Computed values

According to LAK on r²SCAN geometries, an In atom (bonded to 6 O at 2.05 to 2.56 Å) in a-InGaZnO₄ obtained at a quenching rate of 3 K ps⁻¹ (quenched structure 2, no defects) (remark: such values missed their lab check, which had only other elements; a learned potential made the glass) has a C_Q (e²qQ/h) of ¹¹⁵In of 313 MHz.
At the LAK on r²SCAN geometries level, an In atom (bonded to 5 O and 1 H; to 6 O without the defect; 2.17 Å from the defect) at an O vacancy holding one H (charge +1; as H on metal; the missing O was bonded to 3 In; nearest metals In at 2.0 Å, In at 2.1 Å, In at 2.2 Å, In at 3.7 Å and In at 3.7 Å) in a-InGaO (In:Ga = 3:1) (remark: such values missed their lab check, which had only other elements; a learned potential made the glass) shows a C_Q (e²qQ/h) of ¹¹⁵In of -150 MHz.
At the HSE06 on r²SCAN geometries level, an In atom (neighbours O at 2.08, 2.14, 2.20, 2.30 and 2.57 Å; H at 1.77 Å; nearest metal Ga at 3.05 Å; 1.77 Å from the defect) at an O vacancy holding one H (charge -1; as H on metal; the missing O was bonded to 4 In; nearest metals In at 2.0 Å, In at 2.1 Å, In at 2.2 Å, In at 2.8 Å and Ga at 3.3 Å) in a-InGaO (In:Ga = 1:2) (remark: such values missed their lab check, which had only other elements; a learned potential made the glass; metals trap two of the electrons, and in HSE06 such forms are almost never as stable as charge +1) shows a C_Q (e²qQ/h) of ¹¹⁵In of -316 MHz and an EFG asymmetry parameter η of 0.57.
According to LAK on r²SCAN geometries, an In atom (bonded to 6 O; 3.89 Å from the defect) at an O vacancy holding two H (charge 0; as two H on metals; the missing O was bonded to 1 In, 1 Ga and 2 Zn; nearest metals Ga at 1.9 Å, Zn at 2.1 Å, Zn at 2.1 Å, In at 2.4 Å and Zn at 3.3 Å) in amorphous In-Ga-Zn oxide (In:Ga:Zn = 2:1:3) (remark: such values missed their lab check, which had only other elements; a learned potential made the glass) has a C_Q (e²qQ/h) of ¹¹⁵In of -268 MHz.
At the r²SCAN with semicore states level, an In atom (bonded to 6 O at 2.12 to 2.44 Å) in amorphous indium gallium zinc oxide with an atomic ratio of In:Ga:Zn = 10:1:1 (quenched structure 2, no defects) (remark: such values missed their lab check, which had only other elements; a learned potential made the glass) shows a C_Q (e²qQ/h) of ¹¹⁵In of 184 MHz.
According to LAK on r²SCAN geometries, an In atom (bonded to 6 O; 3.58 Å from the defect) at interstitial H (charge -1; as H on metal; nearest metals In at 1.9 Å, In at 2.0 Å, Ga at 2.8 Å, In at 3.0 Å and In at 3.1 Å) in amorphous indium gallium zinc oxide with an atomic ratio of In:Ga:Zn = 4:1:1 (remark: such values missed their lab check, which had only other elements; a learned potential made the glass; usually not the lowest form at this charge) has a C_Q (e²qQ/h) of ¹¹⁵In of 77 MHz.
According to r2SCAN, an In atom (bonded to 5 O; to 6 O without the defect; 2.70 Å from the defect) at an O vacancy (charge +2; the missing O was bonded to 3 In and 1 Zn; nearest metals Zn at 2.5 Å, In at 2.6 Å, In at 2.7 Å, In at 2.7 Å and In at 3.0 Å) in amorphous In-Zn oxide (In:Zn = 5:1) (remark: such values missed their lab check, which had only other elements; a learned potential made the glass) has a C_Q (e²qQ/h) of ¹¹⁵In of -207 MHz and an EFG asymmetry parameter η of 0.78.
According to HSE06 on r²SCAN geometries, an In atom (bonded to 4 O; to 5 O without the defect; 2.70 Å from the defect) at an O vacancy (charge +2; the missing O was bonded to 2 In, 1 Ga and 1 Zn; nearest metals In at 2.1 Å, Zn at 2.4 Å, Ga at 2.4 Å, In at 2.7 Å and In at 3.5 Å) in amorphous indium gallium zinc oxide with an atomic ratio of In:Ga:Zn = 2:1:1 (remark: such values missed their lab check, which had only other elements; a learned potential made the glass; the structure isn't a minimum in HSE06) has a C_Q (e²qQ/h) of ¹¹⁵In of 302 MHz.
According to r2SCAN, an In atom (bonded to 5 O; 2.90 Å from the defect) at interstitial H (charge +1; as a hydroxyl; nearest metals In at 2.6 Å, In at 2.7 Å, Zn at 2.9 Å, In at 2.9 Å and In at 3.1 Å) in amorphous In-Ga-Zn oxide (In:Ga:Zn = 3:1:1) (remark: such values missed their lab check, which had only other elements; a learned potential made the glass; the sign means little, as η is near 1) has a C_Q (e²qQ/h) of ¹¹⁵In of 72 MHz and an EFG asymmetry parameter η of 0.99.
According to HSE06 on r²SCAN geometries, an In atom (bonded to 6 O at 2.09 to 2.48 Å) in amorphous In-Ga-Zn oxide (In:Ga:Zn = 1:2:1) (defect-free, quenched sample 4) (remark: such values missed their lab check, which had only other elements; a learned potential made the glass) has a C_Q (e²qQ/h) of ¹¹⁵In of 167 MHz.
According to r²SCAN with semicore states, an In atom (bonded to 6 O at 2.18 to 2.31 Å) in a-InZnO (In:Zn = 1:3) (quenched structure 1, no defects) (remark: such values missed their lab check, which had only other elements; a learned potential made the glass) has a C_Q (e²qQ/h) of ¹¹⁵In of 161 MHz.
According to LAK on r²SCAN geometries, an In atom (bonded to 5 O; 3.76 Å from the defect) at an O vacancy holding one H (charge +1; as H on metal; the missing O was bonded to 3 In; nearest metals In at 2.0 Å, In at 2.2 Å, In at 2.5 Å, In at 3.2 Å and In at 3.7 Å) in non-crystalline In₂O₃ (remark: such values missed their lab check, which had only other elements; a learned potential made the glass; the sign means little, as η is near 1) has a C_Q (e²qQ/h) of ¹¹⁵In of -194 MHz.
At the r2SCAN level, an In atom (with a share of the trapped electrons; neighbours O at 2.16, 2.17, 2.19, 2.20 and 2.61 Å; nearest metal In at 2.96 Å; 3.96 Å from the defect) at an O vacancy holding one H (charge -1; as H on metal; the missing O was bonded to 1 In, 1 Ga and 2 Zn; nearest metals Zn at 1.9 Å, Zn at 1.9 Å, In at 2.5 Å, Ga at 2.9 Å and In at 3.4 Å) in amorphous indium gallium zinc oxide with an atomic ratio of In:Ga:Zn = 1:1:2 (remark: such values missed their lab check, which had only other elements; a learned potential made the glass; it may ionize in a larger cell; metals trap two of the electrons, and in HSE06 such forms are almost never as stable as charge +1; includes a lasting rearrangement of the glass) shows a C_Q (e²qQ/h) of ¹¹⁵In of 147 MHz and an EFG asymmetry parameter η of 0.48.
According to r2SCAN, an In atom (neighbours O at 2.08, 2.16, 2.16 and 2.29 Å; H at 1.79 Å; nearest metal In at 2.99 Å; 1.79 Å from the defect) at interstitial H (charge -1; as H on metal; nearest metals In at 1.8 Å, In at 2.1 Å, Zn at 2.6 Å, Ga at 3.1 Å and In at 3.2 Å) in amorphous indium gallium zinc oxide with an atomic ratio of In:Ga:Zn = 3:1:2 (remark: such values missed their lab check, which had only other elements; a learned potential made the glass; usually not the lowest form at this charge) has a C_Q (e²qQ/h) of ¹¹⁵In of -203 MHz and an EFG asymmetry parameter η of 0.56.
According to LAK on r²SCAN geometries, an In atom (bonded to 4 O; to 5 O without the defect; 2.47 Å from the defect) at an O vacancy (charge +2; the missing O was bonded to 2 In and 2 Zn; nearest metals In at 2.2 Å, Zn at 2.3 Å, Zn at 2.4 Å, In at 2.5 Å and In at 3.4 Å) in amorphous indium gallium zinc oxide with an atomic ratio of In:Ga:Zn = 4:2:3 (remark: such values missed their lab check, which had only other elements; a learned potential made the glass) has a C_Q (e²qQ/h) of ¹¹⁵In of -203 MHz.
According to r2SCAN, an In atom (bonded to 5 O at 2.10 to 2.15 Å) in amorphous indium gallium zinc oxide with an atomic ratio of In:Ga:Zn = 5:1:3 (quenched structure 1, no defects) (remark: such values missed their lab check, which had only other elements; a learned potential made the glass) has a C_Q (e²qQ/h) of ¹¹⁵In of -149 MHz and an EFG asymmetry parameter η of 0.80.
At the r2SCAN level, an In atom (bonded to 6 O; 3.61 Å from the defect) at interstitial H (charge +1; as a hydroxyl; nearest metals In at 2.5 Å, In at 2.7 Å, In at 2.7 Å, In at 2.9 Å and Ga at 2.9 Å) in amorphous indium gallium zinc oxide with an atomic ratio of In:Ga:Zn = 3:2:1 (remark: such values missed their lab check, which had only other elements; a learned potential made the glass) shows a C_Q (e²qQ/h) of ¹¹⁵In of -47 MHz and an EFG asymmetry parameter η of 0.59.
At the r2SCAN level, an In atom (bonded to 5 O and 1 H; to 5 O without the defect; 2.36 Å from the defect) at an O vacancy holding two H (charge 0; as two H on metals; the missing O was bonded to 3 In; nearest metals In at 2.0 Å, In at 2.4 Å, In at 2.5 Å, In at 2.6 Å and In at 3.1 Å) in amorphous indium gallium zinc oxide with an atomic ratio of In:Ga:Zn = 5:1:6 (remark: such values missed their lab check, which had only other elements; a learned potential made the glass; includes a lasting rearrangement of the glass) shows a C_Q (e²qQ/h) of ¹¹⁵In of -262 MHz and an EFG asymmetry parameter η of 0.52.
According to HSE06 on r²SCAN geometries, an In atom (bonded to 6 O; to 5 O without the defect; 2.66 Å from the defect) at interstitial H (charge -1; as H on metal; nearest metals Ga at 1.7 Å, In at 2.0 Å, In at 2.7 Å, Ga at 3.0 Å and In at 3.6 Å) in amorphous In-Ga oxide (In:Ga = 1:1) (remark: such values missed their lab check, which had only other elements; a learned potential made the glass; usually not the lowest form at this charge) has a C_Q (e²qQ/h) of ¹¹⁵In of -189 MHz.
According to r2SCAN, an In atom (bonded to 6 O; 3.47 Å from the defect) at an O vacancy holding one H (charge +1; as H on metal; the missing O was bonded to 2 In, 1 Ga and 1 Zn; nearest metals Ga at 1.8 Å, In at 2.1 Å, Zn at 2.5 Å, In at 2.5 Å and In at 3.6 Å) in amorphous In-Ga-Zn oxide (In:Ga:Zn = 2:3:1) (remark: such values missed their lab check, which had only other elements; a learned potential made the glass) has a C_Q (e²qQ/h) of ¹¹⁵In of 92 MHz and an EFG asymmetry parameter η of 0.77.
At the HSE06 on r²SCAN geometries level, an In atom (bonded to 5 O; 2.93 Å from the defect) at an O vacancy (charge 0; the missing O was bonded to 2 In and 2 Zn; nearest metals Zn at 1.8 Å, In at 1.9 Å, Zn at 2.2 Å, In at 2.5 Å and In at 2.9 Å) in amorphous In-Ga-Zn oxide (In:Ga:Zn = 2:1:2) (remark: such values missed their lab check, which had only other elements; a learned potential made the glass; it may ionize in a larger cell) shows a C_Q (e²qQ/h) of ¹¹⁵In of 101 MHz.
According to LAK on r²SCAN geometries, an In atom (bonded to 6 O; 2.26 Å from the defect) at an O vacancy holding one H (charge +1; as H on metal; the missing O was bonded to 3 In and 1 Zn; nearest metals Zn at 2.2 Å, In at 2.2 Å, In at 2.3 Å, In at 2.3 Å and Zn at 3.4 Å) in a-InZnO (In:Zn = 2:1) (remark: such values missed their lab check, which had only other elements; a learned potential made the glass) has a C_Q (e²qQ/h) of ¹¹⁵In of 258 MHz.
According to r2SCAN, an In atom (bonded to 5 O; 3.96 Å from the defect) at an O vacancy (charge +2; the missing O was bonded to 1 In and 2 Ga; nearest metals Ga at 2.1 Å, Ga at 2.3 Å, Ga at 2.5 Å, In at 2.9 Å and Ga at 2.9 Å) in amorphous indium gallium zinc oxide with an atomic ratio of In:Ga:Zn = 1:4:1 (remark: such values missed their lab check, which had only other elements; a learned potential made the glass) has a C_Q (e²qQ/h) of ¹¹⁵In of -241 MHz and an EFG asymmetry parameter η of 0.63.